First-principles data

## short-circuited Pd(001)/wurtzite Al0.67Sc0.33N(0001)/Pd(001) capacitor, 8 cation planes thick, ordered alloy with zigzag chains of the rarer cation, fcc Pd strained to fit the film, abrupt single-domain model
r2SCAN+rVV10 results
remark: not checked against measurements; the electrode is strained by up to 6.7%; an electrode reconstructed
zero-field out-of-plane polarisation of the structure at the film centre, referenced to the layered hexagonal structure: 102.2 μC/cm²
electric flux density D at mid-thickness of the film: 100.6 μC/cm²
out-of-plane strain ε_33 at the film's midplane (reference: bulk at the same in-plane lattice): -0.3 %

## MFM capacitor at V = 0 (film: Pca21 Hf0.5Zr0.5O2 (111), both electrodes: Ru (0001)), 6 cation planes thick, ordered alloy, hcp Ru strained to fit the film, abrupt single-domain model, polarization counted from cubic fluorite, with Mg in place of all the outermost cations and 1 O removed for each outermost cation at its top interface, polarized away from the top interface
r2SCAN+rVV10 results
remark: not checked against measurements
zero-field out-of-plane polarisation of the structure at the film centre, referenced to the cubic fluorite phase: 22.8 μC/cm²
electric flux density D at mid-thickness of the film: 19.8 μC/cm²
out-of-plane strain ε_33 at the film's midplane (reference: bulk at the same in-plane lattice): 0.2 %
average out-of-plane polar cation–anion displacement in the bulk: 0.17 Å

## ferroelectric Pca2_1 Hf0.5Zr0.5O2(001) film sandwiched between Ti-terminated TiN(111) electrodes under short-circuit conditions, 8 cation planes thick, ordered alloy, rock-salt TiN strained to fit the film, abrupt single-domain model, polarization counted from cubic fluorite, with V in place of all the outermost cations and 1/2 O added for each outermost cation at its top interface, polarized toward the top interface
r2SCAN+rVV10 results
remark: not checked against measurements
zero-field out-of-plane polarisation of the structure at the film centre, referenced to the cubic fluorite phase: 62.6 μC/cm²
out-of-plane strain ε_33 at the film's midplane (reference: bulk at the same in-plane lattice): -0.3 %
average out-of-plane polar cation–anion displacement in the bulk: 0.29 Å

## wurtzite Ga0.67Sc0.33N(0001) film sandwiched between Hf-terminated HfN(111) electrodes under short-circuit conditions, 8 cation planes thick, ordered alloy with zigzag chains of the rarer cation, rock-salt HfN strained to fit the film, single domain
r2SCAN+rVV10 results
remark: not checked against measurements; an interface reacted
zero-field out-of-plane polarisation of the structure at the film centre, referenced to the layered hexagonal structure: 116.6 μC/cm²
out-of-plane strain ε_33 at the film's midplane (reference: bulk at the same in-plane lattice): 0.4 %